r2SCAN+rVV10 run on monoclinic BiPtAlSe4 (space group C2/m, no. 12) finished: net magnetization = 0.0 μ_B/atom
r2SCAN run on orthorhombic BaCaPd2O5 (space group Cmcm, no. 63) finished: formation energy from the elements = -1.7 eV/atom
r2SCAN run on Sr2CoSe4 (space group Pnma) finished: average volume per atom = 26 Å3/atom
r2SCAN+rVV10 run on FeSnAs (space group P-3m1) finished: formation energy from the elements = 0.0 eV/atom